DFT results

Formula & Method & Remark & Energy of substitutional N relative to the lowest-energy N configuration there [eV] & Relative stability of the N interstitial (energy above the lowest-energy N state there) [eV] \\
\hline
N diffusion along the Σ5 (310)[001] symmetric tilt grain boundary in fcc Ir & r2SCAN & this method missed its lab check & 0.88 & 0.00 \\